Calculated properties

crystal	theory	remark	harmonic heat capacity (100 K) [J/(g K)]	harmonic heat capacity (150 K) [J/(g K)]	harmonic heat capacity (200 K) [J/(g K)]	harmonic heat capacity (250 K) [J/(g K)]	harmonic heat capacity (300 K) [J/(g K)]	harmonic heat capacity (400 K) [J/(g K)]
amorphous Fe-Si-Zr (14 at.% Si and 13 at.% Zr, balance Fe)	DFT-r2SCAN	a learned potential made the glass	0.235	0.319	0.363	0.388	0.403	0.419